DFT results

We ran HSE06 hybrid DFT on the (010) surface plane of Ga5PAs3Sb (Imm2) (4.0 Å thick) and found that its electron affinity is 3.51 eV.